Calculated properties

[r2SCAN on r2SCAN+rVV10 geometries] a free-standing (101) film of 8 cation layers cut from polar orthorhombic (Pca21) HfO2, polar axis c, with 1 × (O replaced by 2 Cl) on each face per 36 Å² cell (remark: not checked against measurements; it may have no barrier to the lower form; only metastable): vacuum level at the polarization's positive face minus that at its negative face = -2.07 eV
[r2SCAN+rVV10] a free-standing (101) film of 8 cation layers cut from polar orthorhombic (Pca21) Hf0.5Zr0.5O2, polar axis c, Hf and Zr in alternate planes, with 3 HCl taken up on each face per 37 Å² cell (remark: not checked against measurements; it may have no barrier to the lower form; sensitive to the arrangement of H; only metastable): vacuum level at the polarization's positive face minus that at its negative face = -0.50 eV
[PBEsol on r2SCAN+rVV10 geometries] (0001) slab in vacuum with 2 cation layers cleaved from bulk wurtzite AlN (space group P6_3mc), (2×2) surface cell, OH⁻ on the positive face and H⁺ on the negative face, 3 of each added per 33 Å² (remark: not checked against measurements; it may have no barrier to the lower form; sensitive to the arrangement of H; only metastable): vacuum level at the polarization's positive face minus that at its negative face = 2.09 eV
[r2SCAN+rVV10] free-standing (111) slab of polar orthorhombic (Pca21) ZrO2 with 5 cation layers, polar axis along c, 2 H2O adsorbed on each surface per 46 Å² cell (remark: not checked against measurements; it may have no barrier to the lower form; sensitive to the arrangement of H; only metastable): vacuum level at the polarization's positive face minus that at its negative face = -1.03 eV, change in ionisation energy from the bare film (from the bulk band edge, mean of both faces) = -0.39 eV